1. Ga<sub>2</sub>Mg<sub>2</sub>S<sub>3</sub>Se<sub>2</sub> (0001) surface [P-3m1]: r²SCAN+rVV10 IP 5.74 eV
2. cubic potassium tantalate (100) surface: r²SCAN+rVV10 IP 4.73 eV
3. Ag<sub>2</sub>GeMgTe<sub>4</sub> (001) surface [I-42m]: r²SCAN+rVV10 IP 5.16 eV
4. ordered CsSe<sub>0.5</sub>S<sub>0.5</sub> (10-2) surface [P2<sub>1</sub>/c]: r2SCAN IP 3.28 eV
5. Al<sub>4</sub>Bi<sub>2</sub>SnTe (102) surface [I-42m]: r²SCAN+rVV10 IP 4.73 eV
6. AlAsTeZn (11-20) surface [R3m]: r²SCAN+rVV10 IP 5.44 eV
7. C<sub>2</sub>CsN<sub>5</sub> (10-1) surface [C2/c]: r2SCAN IP 7.11 eV
8. Hf<sub>2</sub>N<sub>4</sub>Zr (201) surface [C2/m]: r2SCAN IP 5.54 eV
9. Te<sub>3</sub>Tl<sub>2</sub>Zr (001) surface [P2<sub>1</sub>/m]: r²SCAN+rVV10 IP 4.01 eV
10. ordered MgTe<sub>0.75</sub>Se<sub>0.25</sub> (114) surface [P-4m2]: r²SCAN+rVV10 IP 6.13 eV
11. Ca<sub>2</sub>N<sub>3</sub>P (100) surface [Cmc2<sub>1</sub>]: r2SCAN IP 2.18 eV
12. Sr4Al2O6(O2) [P21/c], (001) surface: r2SCAN IP 3.87 eV
13. lanthanum arsenate (001) surface [P2<sub>1</sub>/c]: r²SCAN+rVV10 IP 7.56 eV
14. cadmium tin nitride (010) surface [Pmc2<sub>1</sub>]: r2SCAN IP 5.01 eV
15. Ni<sub>2</sub>O<sub>8</sub>Te<sub>3</sub> (110) surface [C2/c]: r2SCAN IP 5.80 eV
16. As<sub>3</sub>Cd<sub>4</sub>K (10-14) surface [R-3m]: r2SCAN IP 3.88 eV